DFT results

GaN in the NaCl (B1) structure containing 12.5% zinc and 12.5% zirconium on the metal sites, relaxed lattice parameters and positions (zero stress), one Ga₃₆Zn₆Zr₆N₄₈ SQS, no configurational averaging by PBEsol (remark: the same calculation in r2SCAN+rVV10 missed its lab check) => energy difference from the wurtzite phase, E − E_wurtzite 566.0 meV per formula unit